Simulation summary

At the rev-vdW-DF2//r²SCAN+rVV10 level, C2F6 adsorbate on the (101) surface of α-cristobalite SiO2 with a single silanol coverage of 4.9 per nm² (coverage 0.61 per nm², intact) (remark: the same calculation in r2SCAN+rVV10 missed its lab check) shows an electronic adsorption energy ΔE_ads, exothermic negative of -0.22 eV.